Simulation summary

a-HfO2 (F coverage: 6.7 nm⁻²), reaction C4H9S* → C4H8 + S* + H* at a full inhibitor layer of butanethiol (bound by BuSH + F* → C4H9S* + HF; 4.2 per nm²), A = 1.19 nm² per cell by r2SCAN+rVV10 (remark: one patch of a glass that a learned potential made; the slab has a lower form) => Bader charge of the reacting O atom at the transition state -1.31 e, Bader charge of the reacting S atom at the transition state -0.98 e, Bader charge of the reacting H atom at the transition state 0.47 e
clean Mo(110), reaction AlCl3 → AlCl2* + Cl* at a full inhibitor layer of aniline (bound by aniline → C6H6N* + ½ H2; 2.6 per nm²), 1.54 nm² supercell, gas pressure 10 Pa by transition-state theory on rev-vdW-DF2//r2SCAN+rVV10 (remark: not checked against measurements; the inhibitors move aside, over an unknown barrier; the product can fall back, so it assumes a further step that takes 1 s; with estimated vibrations) => log10 of the net rate per site in s⁻¹, ignoring competing reactions (150 °C) -16.8, log10 of the net rate per site in s⁻¹, ignoring competing reactions (250 °C) -13.6, log10 of the net rate per site in s⁻¹, ignoring competing reactions (350 °C) -11.9
bare C54-TiSi2(001), reaction Ru(acac)3 → C15H20O6Ru* + H* (by C-H scission; Ru(acac)3 = tris(acetylacetonato)ruthenium), 1.57 nm² cell by r2SCAN+rVV10 (remark: crowded by its periodic images; other bonds change too; the slab has a lower form) => Bader charge of the reacting Ti atom at the transition state 1.35 e, Bader charge of the reacting C atom at the transition state -0.30 e, Bader charge of the reacting H atom at the transition state -0.48 e
clean TiN(100) surface, diethylzinc adsorbed on a full inhibitor layer of aniline (bound by aniline → C6H6N* + ½ H2; 4.5 per nm²), less one molecule per cell,, A = 1.78 nm² per cell by transition-state theory on optB88-vdW//r2SCAN+rVV10 (remark: not checked against measurements; its electronic state is in doubt; with estimated vibrations) => Arrhenius activation energy of molecular desorption (250 °C) 0.84 eV, log10 of the rate constant of molecular desorption in s⁻¹ (150 °C) 6.9, log10 of the rate constant of molecular desorption in s⁻¹ (250 °C) 8.9, log10 of the rate constant of molecular desorption in s⁻¹ (350 °C) 10.1
clean W(110), inhibitor layer of pinacolborane (bound by HBpin → BC6H12O2* + ½ H2), A = 1.48 nm² per cell by r2SCAN+rVV10 (remark: this method missed its lab check on layers' densities and losses) => reaction energy per added molecule (from 0 to 0.7 per nm²) -1.47 eV
OH-terminated wurtzite ZnO(0001) with a bridging hydroxyl density of 5.6 nm⁻², tricarbonyl(2,3-dimethylbutadiene)ruthenium adsorbed, A = 1.08 nm² per cell by transition-state theory on ωB97M-V//r2SCAN+rVV10 (remark: not checked against measurements; a lower, reacted state exists; the polar slab has an unscreened field) => Arrhenius activation energy of molecular desorption (250 °C) 0.74 eV, log10 of the rate constant of molecular desorption in s⁻¹ (150 °C) 9.1, log10 of the rate constant of molecular desorption in s⁻¹ (250 °C) 10.8, log10 of the rate constant of molecular desorption in s⁻¹ (350 °C) 11.9, log10 of the rate constant of molecular desorption in s⁻¹ (450 °C) 12.7
a-SiO2 (F coverage: 4.1 nm⁻²), reaction F* + Hf(NEtMe)4 → NEtMe* + HfF(NEtMe)3 (Hf(NEtMe)4 = tetrakis(ethylmethylamido)hafnium), A = 1.45 nm² per cell by r2SCAN+rVV10 (remark: one patch of a glass that a learned potential made; the slab has a lower form) => Bader charge of the reacting Si atom at the transition state 3.29 e, Bader charge of the reacting F atom at the transition state -0.82 e, Bader charge of the reacting Hf atom at the transition state 2.47 e, Bader charge of the reacting N atom at the transition state -1.49 e
amorphous InGaZnO4 surface with an OH density of 6.9 nm⁻², reaction O-H* + Ru(tmm)(CO)3 → O-Ru(CO)3(tmm·H)* (Ru(tmm)(CO)3 = tricarbonyl(trimethylenemethane)ruthenium) at a full inhibitor layer of aniline (bound by aniline + OH* → C6H6N* + H2O; 4.3 per nm²), less one molecule per cell,, 1.16 nm² supercell, gas pressure 10 Pa by transition-state theory on optB88-vdW//r2SCAN+rVV10 (remark: not checked against measurements; one patch of a glass that a learned potential made; other bonds change too; the product can fall back, so it assumes a further step that takes 1 s; the slab has a lower form; with estimated vibrations) => log10 of the net rate per site in s⁻¹, ignoring competing reactions (150 °C) -16.7, log10 of the net rate per site in s⁻¹, ignoring competing reactions (250 °C) -16.2, log10 of the net rate per site in s⁻¹, ignoring competing reactions (350 °C) -15.8
Cu2O(100) with 5.6×10¹⁴ cm⁻² bridging OH (copper native oxide model), reaction C2H5O* + H2O → EtOH + OH* at a full inhibitor layer of ethanol (bound by EtOH + OH* → C2H5O* + H2O; 5.6 per nm²), A = 1.43 nm² per cell by r2SCAN+rVV10 => Bader charge of the reacting H atom at the transition state 0.64 e
disordered RuO2 layer on Ru(0001), with 3.8 OH per nm² (a model of ruthenium's native oxide), MoCl5 adsorbed on a full inhibitor layer of butanethiol (bound by BuSH + OH* → C4H9S* + H2O; 3.8 per nm²), 1.57 nm² cell by rev-vdW-DF2//r2SCAN+rVV10 (remark: not checked against measurements; its electronic state is in doubt; one patch of a glass that a learned potential made; the adsorbed precursor is ionized, so this holds only at about one per cell) => molecular adsorption energy (negative if bound) -1.09 eV
Ru(0001), with a quarter layer of O in hcp hollows (2×2), reaction Ru(tmm)(CO)3 → Ru(tmm)(CO)2* + CO* (Ru(tmm)(CO)3 = tricarbonyl(trimethylenemethane)ruthenium) at a full inhibitor layer of (dimethylamino)trimethylsilane (bound by SiMe3(NMe2) → SiC3H9* + C2H6N*; 1.1 per nm²), 1.76 nm² cell, gas at 10 Pa by transition-state theory on r2SCAN+rVV10 (remark: not checked against measurements; a higher saddle may lie on the way; from a constrained structure, not a true saddle; the inhibitors move aside, over an unknown barrier; the product can fall back, so it assumes a further step that takes 1 s; with estimated vibrations) => log10 of the net rate per site in s⁻¹, ignoring competing reactions (150 °C) 0.7, log10 of the net rate per site in s⁻¹, ignoring competing reactions (250 °C) 0.7, log10 of the net rate per site in s⁻¹, ignoring competing reactions (350 °C) 0.7
amorphous MoO3 with 4.1 OH per nm² (a model of molybdenum's native oxide), carrying the product of Ru(cymene)(chd) → Ru(cymene)* + chd, reaction Ru(cymene)* + H2 → RuH(cymene)* + H* (with that H on an atom that held the fragment), A = 1.46 nm² per cell by r2SCAN+rVV10 (remark: not checked against measurements; a lower path may exist; from a constrained structure, not a true saddle; one patch of a glass that a learned potential made; the precursor's own reaction is doubtful) => transition-state energy (relative to the separated reactants) 0.15 eV
amorphous WO3 with 4.1 × 10¹⁴ OH/cm² (model of W native oxide), reaction [C2H5O]* + MoCl5 → Cl* + [C2H5O]MoCl4 at a full inhibitor layer of ethanol (bound by EtOH + OH* → C2H5O* + H2O; 3.4 per nm²), less one molecule per cell,, A = 1.46 nm² per cell by r2SCAN+rVV10 (remark: an unconfirmed saddle; one patch of a glass that a learned potential made) => Bader charge of the reacting W atom at the transition state 3.11 e, Bader charge of the reacting O atom at the transition state -1.12 e, Bader charge of the reacting Mo atom at the transition state 2.13 e, Bader charge of the reacting Cl atom at the transition state -0.51 e
clean Cu(111), reaction HfCpCl3 → Hf(C5H5)Cl2* + Cl* (HfCpCl3 = trichloro(cyclopentadienyl)hafnium) at a full inhibitor layer of acetic acid (bound by AcOH → C2H3O2* + ½ H2; 6.7 per nm²), less one molecule per cell,, A = 1.48 nm² per cell by optB88-vdW//r2SCAN+rVV10 (remark: not checked against measurements; the inhibitors move aside, over an unknown barrier) => reaction energy (from the separated reactants to the adsorbed products) -0.82 eV
clean Pt(111), reaction [C6H6N]H* + HfCl4 → [C6H6N]HfCl3* + HCl at a full inhibitor layer of aniline (bound by aniline → aniline*; 1.8 per nm²), 1.67 nm² supercell, gas pressure 10 Pa by transition-state theory on optB88-vdW//r2SCAN+rVV10 (remark: not checked against measurements; no saddle was found; the products lie above the transition state; with estimated vibrations) => log10 of the net rate per site in s⁻¹, ignoring competing reactions (150 °C) -7.6
clean Co(0001), reaction HfCp2Cl2 → Hf(C5H5)2Cl* + Cl* (HfCp2Cl2 = dichlorobis(cyclopentadienyl)hafnium), A = 0.84 nm² per cell by rev-vdW-DF2//r2SCAN+rVV10 (remark: not checked against measurements) => reaction energy (from the separated reactants to the adsorbed products, with the surface annealed) -1.91 eV
Si(100)(2×1) saturated with one OH/H pair per dimer (all OH on one side of the row), reaction O-[C3H9Si]* + HfCl4 → O-HfCl3* + [C3H9Si]Cl at a full inhibitor layer of (dimethylamino)trimethylsilane (bound by SiMe3(NMe2) + H* → SiC3H9* + C2H7N; 3.4 per nm²), A = 1.18 nm² per cell by r2SCAN+rVV10 (remark: not checked against measurements; from a constrained structure, not a true saddle) => transition-state energy (relative to the separated reactants) 3.04 eV, activation barrier (from the adsorbed state) 3.34 eV
amorphous Al2O3 with 7.2 OH per nm², reaction O-H* + ZnEt2 → O-ZnEt* + C2H6 (ZnEt2 = diethylzinc) at a full inhibitor layer of (dimethylamino)trimethylsilane (bound by SiMe3(NMe2) + H* → SiC3H9* + C2H7N; 2.7 per nm²), 1.11 nm² cell, gas at 10 Pa by transition-state theory on r2SCAN+rVV10 (remark: not checked against measurements; one patch of a glass that a learned potential made; the slab has a lower form; with estimated vibrations) => log10 of the net rate per site in s⁻¹, ignoring competing reactions (150 °C) 0.1, log10 of the net rate per site in s⁻¹, ignoring competing reactions (250 °C) -0.1, log10 of the net rate per site in s⁻¹, ignoring competing reactions (350 °C) -0.2
wurtzite CoO(0001) with 5.7 bridging OH per nm² (a model of cobalt's native oxide), dicarbonyl(cyclopentadienyl)(ethyl)ruthenium adsorbed, 1.40 nm² cell by rev-vdW-DF2//r2SCAN+rVV10 (remark: not checked against measurements; this method nearly closes the oxide's gap) => molecular adsorption energy (negative if bound) -0.53 eV
a-Si3N4 slab terminated by NH2 (4.3 nm⁻²) and NH (4.3 nm⁻²), reaction N-H* + Ru(EtCp)2 → N-Ru(EtCp)* + EtCpH (Ru(EtCp)2 = bis(ethylcyclopentadienyl)ruthenium) at a full inhibitor layer of pinacolborane (bound by HBpin + H* → BC6H12O2* + H2; 1.7 per nm²), less one molecule per cell,, 1.16 nm² supercell, gas pressure 10 Pa by transition-state theory on rev-vdW-DF2//r2SCAN+rVV10 (remark: not checked against measurements; its edge-sharing tetrahedra may be unusually reactive; one patch of a glass that a learned potential made; the slab has a lower form; with estimated vibrations) => Arrhenius activation energy of the reaction from the adsorbed state (250 °C) 2.21 eV, log10 of the rate constant of the reaction from the adsorbed state in s⁻¹ (250 °C) -8.4, log10 of the reverse rate constant in s⁻¹ (250 °C) 11.2, Arrhenius activation energy of desorption of the gaseous product (250 °C) 0.92 eV, log10 of the rate constant of desorption of the gaseous product in s⁻¹ (250 °C) 9.6, log10 of the reaction probability per collision (250 °C) -19.3
bare TaN(100) (cubic, distorted), reaction [C2H5O]* + HfCl4 → Cl* + [C2H5O]HfCl3 at a full inhibitor layer of ethanol (bound by EtOH → C2H5O* + ½ H2; 7.8 per nm²), less one molecule per cell,, A = 1.54 nm² per cell by rev-vdW-DF2//r2SCAN+rVV10 (remark: not checked against measurements; a higher saddle may lie on the way; an unconfirmed saddle; its electronic state is in doubt; the ideal slab's distortion is peculiar to this cell) => transition-state energy (relative to the separated reactants) 2.24 eV, activation barrier (from the adsorbed state) 2.57 eV
hydroxylated monoclinic ZrO2(-111), with 4.5 bridging OH per nm², carrying the product of O-H* + MoCp2H2 → O-MoH2(C5H5)* + CpH, reaction MoH2(C5H5)* + H2 → MoH3* + CpH, 1.33 nm² supercell, gas pressure 10 Pa by transition-state theory on r2SCAN+rVV10 (remark: not checked against measurements; the saddle covers only part of the step) => Arrhenius activation energy of the reaction from the adsorbed state (250 °C) 0.50 eV, log10 of the prefactor of the reaction from the adsorbed state in s⁻¹ (250 °C) 10.4, log10 of the rate constant of the reaction from the adsorbed state in s⁻¹ (250 °C) 5.5, log10 of the reverse rate constant in s⁻¹ (250 °C) 10.6, log10 of the reaction probability per collision (250 °C) -14.3
Ge(100)-(2×1) with H-Ge-Ge-H surface dimers (one H per dimer atom), reaction Ge-H* + Ru(tmm)(CO)3 → Ge-Ru(CO)3(tmm·H)* (Ru(tmm)(CO)3 = tricarbonyl(trimethylenemethane)ruthenium), A = 1.28 nm² per cell by optB88-vdW//r2SCAN+rVV10 (remark: not checked against measurements) => reaction energy (from the separated reactants to the adsorbed products) -1.27 eV
Si0.5Ge0.5(100) terminated with OH on the Si atom and H on the Ge atom of every dimer, on alternate sides of the row, reaction O-H* + Hf(NMe2)4 → O-Hf(NMe2)3* + HNMe2 (Hf(NMe2)4 = tetrakis(dimethylamido)hafnium), 1.22 nm² supercell, gas pressure 10 Pa by transition-state theory on rev-vdW-DF2//r2SCAN+rVV10 (remark: this method missed its lab check on sticking probabilities; an upper limit; no saddle was found; one random arrangement of the alloy) => log10 of the net rate per site in s⁻¹, ignoring competing reactions (150 °C) 4.1, log10 of the net rate per site in s⁻¹, ignoring competing reactions (250 °C) 4.1, log10 of the net rate per site in s⁻¹, ignoring competing reactions (350 °C) 4.0, log10 of the net rate per site in s⁻¹, ignoring competing reactions (450 °C) 4.0
bare TiC(100), bis(cyclopentadienyl)ruthenium adsorbed, 1.21 nm² cell by transition-state theory on optB88-vdW//r2SCAN+rVV10 (remark: not checked against measurements) => Arrhenius activation energy of molecular desorption (250 °C) 0.59 eV, log10 of the rate constant of molecular desorption in s⁻¹ (150 °C) 8.9, log10 of the rate constant of molecular desorption in s⁻¹ (250 °C) 10.2, log10 of the rate constant of molecular desorption in s⁻¹ (350 °C) 11.1, log10 of the rate constant of molecular desorption in s⁻¹ (450 °C) 11.8